Q: What does r2SCAN+U give for CaMn6O9Sr2 (space group Immm)?
A: The B0 is 118 GPa.